Computed values

compound  symmetry  case  functional  remark  result
Nb3Ni2Si  Fd-3m  -  RPBE  −2.91 eV and −3.45 eV on other faces  ΔE_ads(CO) at the RPBE level -3.20 eV
HfGeTe3  Pnma  temperature: 300  scattering in proportion to the density of states in r2SCAN with spin-orbit coupling  -  Seebeck coefficient S at room temperature and zero doping for a scattering rate proportional to the density of states 24 μV/K